Simulation summary

When Ti2GaAl (P4/mmm) is calculated with MACE-MPA-0 (machine-learned potential), the bulk elastic modulus is 125 GPa.
When Ru2Ir2Co (R3m) is calculated with PET-OMat-S (machine-learned potential), the bulk elastic modulus is 277 GPa.